Calculated properties

Hf3CP (Cmcm) | DFT (r2SCAN) | lattice parameter a 3.411 Å | b 10.90 Å | unit-cell edge length c 8.539 Å
Co3Ru2 (C2/m) | DFT (r2SCAN) | lattice parameter a 8.616 Å | b 2.633 Å | unit-cell edge length c 6.332 Å | mass density 10.21 g/cm3 | mean distance to the closest neighbouring atom 2.554 Å | angle β between the conventional lattice vectors a and c 120.9 °
TaPd (P4/nmm), V substituting for Ta, 1 in 16 | DFT (r2SCAN) | lattice parameter a 3.277 Å | unit-cell edge length c 6.058 Å | average of the 14 shortest interatomic distances from the doping site 2.939 Å | relative change in volume per atom -0.773 %
Ga5InS6 (P3m1), Cd_{In} defect, substituted fraction x = 1/4 | r²SCAN+D3(BJ) | lattice parameter a 3.643 Å | unit-cell edge length c 23.26 Å | average of the 4 shortest interatomic distances from the doping site 2.516 Å | relative change in volume per atom -0.301 %